[HSE06-D3//r2SCAN+rVV10] bare m-HfO2(-111) with adsorbed GaCl3, not dissociated, surface concentration 0.76E14 cm-2 (remark: not checked against measurements; counts from the monomer, though the vapour can be largely dimers): adsorption energy, negative when adsorption is favourable = -3.20 eV
[HSE06-D3(BJ)//r2SCAN+rVV10] ScF3(100) at its fivefold site, ligand transfer F* + BCl3 → Cl* + BFCl2, which hands Cl to a top Sc atom (originally bonded to 5 F; already with 1 Cl in place of as many F), 1.62 nm² cell (remark: not checked against measurements; other bonds change too): ΔE from separated reactants to adsorbed products, prior to desorption = -0.50 eV
[r2SCAN+rVV10//rev-vdW-DF2] Rh(EtCp)(CO)2 adsorbed on Rh(111) precovered with 5.7 NH per nm², periodic surface cell of 1.57 square nanometres (remark: the same calculation in rev-vdW-DF2 missed its lab check on clean surfaces; it may split as it lands; the slab's lower magnetic state isn't used): change in E_ads with respect to the pristine surface (positive = less strongly bound) = 0.89 eV
[ωB97M-V/SMD//B3LYP-D4] intermediate in the aqueous cleavage of the Si-C bond of Si(OH)3-CH2F (a cluster model of a low-k film, as made or after a plasma) by water, 3 further explicit waters, in pure water, associative path; at this point: adduct: Si-C Wiberg bond order (bond to the leaving group) = 0.72, IAO net charge q(Si) of the central atom = 1.77 e, intrinsic atomic orbital (IAO) charge of the departing carbon = -0.38 e
[transition-state theory on RPBE//r2SCAN+rVV10] hydroxylated Al2O3(0001) of the α phase, with 15.3 bridging OH groups per nm², reaction O-AlMe(OiPr)* + N2O → O-Al(OMe)(OiPr)* + N2 (oxidant's insertion; following O-H* + AlMe2(OiPr) → O-AlMe(OiPr)* + CH4; the grafted Al is bonded to one O and one OH of the surface), computational cell spanning 1.37 nm^2 (remark: not checked against measurements): log10(r/s⁻¹) per free site from the gas at 1 Torr and 100 °C = -21.6, log10(r/s⁻¹) per free site from the gas at 1 Torr and 200 °C = -16.5, log10(r/s⁻¹) per free site from the gas at 1 Torr and 300 °C = -13.2, log10(r/s⁻¹) per free site from the gas at 1 Torr and 400 °C = -10.8
[HISS] wurtzite AlN in P63mc, hexagonal, complex formed by an O atom occupying a N lattice site and H in an interstitial position, spin-polarized, total moment 0 μB at charge state +2 and 1 μB at charge state +1, not the lowest-energy structure but a metastable one at charge state +2 (remark: one charge is never the lowest (negative U); the pair isn't bound at some charges; one vibration describes it poorly; from an extrapolated curve; such values missed their lab check): SHR in charge state +1, from the geometry of charge state +2 = 39
[DFT-PBEsol] W in Im-3m, cubic, zirconium atoms randomly occupying tungsten lattice sites, 3.0 for every 100 atomic sites of the perfect crystal: typical Zr–Zr nearest-neighbor distance = 5.37 angstrom, typical dNN(Zr→W) = 2.76 angstrom, typical W–W nearest-neighbor distance = 2.71 angstrom
[r2SCAN+rVV10] freestanding ZrO2 membrane with (100) faces and 6 cation layers, derived from the polar oIII polymorph (Pca2_1), Zn-doped in the outermost cation plane, 1 Zr replaced and 1 O removed per 1×2 cell of 51 Å², no adsorbates, polar axis c (remark: this method missed its lab check; the doped film is only metastable with the dopants in the middle; includes a rearrangement of a face with the dopants in the middle): dopant segregation energy referenced to the mid-film site, negative when segregation is favored = -1.686 eV per Zn